Computed values

compound & case & functional & remark & smallest bond length d(Cr–C) [Å] & longest Cr–C bond length [Å] & distance from adsorbate Cr to the bonded surface N atom [Å] & z coordinate relative to the highest non-hydrogen atom of the slab without adsorbate [Å] \\
\hline
β-Si₃N₄(0001) surface with 6.0 NH₂ and 6.0 NH groups per nm² & Cr atom (in C5CrO5; bonded to 5 C, and to N of the surface) of the adsorbed product of the step Cr(CO)6 → Cr(CO)5* + CO, adsorption density 0.67 nm⁻² & r2SCAN+rVV10 & the product may have lower forms & 1.83 & 1.89 & 2.23 & 2.2 \\